Computed values

orthorhombic BiCaPd₃ (space group Imma, No. 74), neutral antisite palladium on the bismuth sublattice, supercell size: 30 atoms by r2SCAN+SOC → density of states within about 0.4 eV of the Fermi level 0.476 states/eV per atom
orthorhombic O₃VZn (space group Cmcm, No. 63), (010) surface plane, 20.3 Å thick film by r2SCAN → largest spin moment on one atom 0.802 μB
Ta3Mo2Rh (space group P4/mmm), (110) surface, 9.1 Å film by r2SCAN → work function 4.7 eV
orthorhombic InNi₂Sn (space group Pmm2, No. 25), neutral tin-site vacancy (site 3 of 3), 24-atom supercell, referenced to the pure elements by AM05 (remark: doubtful: it includes the strain energy of another functional's geometry) → formation energy 2.1 eV
Zr10Si7 (space group P-31m), W substituting for Zr (site 1 of 3), 1 in 30 by r2SCAN → density of states within about 0.4 eV of the Fermi level 0.508 states/eV per atom
monoclinic MgSe₂SiTe₂Tl₂ (space group C2, No. 5) by r2SCAN → mean distance from Te to its 2 nearest neighbours 2.686 Å, mean distance from Se to its 2 nearest neighbours 2.445 Å
rhombohedral AuPd₂RhSc₄ (space group R3̄m, No. 166), (101̄0) surface plane, 6.7 Å thick film by BEEF-vdW → density of states within about 0.2 eV of the Fermi level 0.794 states/eV per atom
YbCuSb (space group P63mc), (11-20) surface, 6.7 Å film by SevenNet-l3i5 (machine-learned potential) → surface energy 0.8 J/m2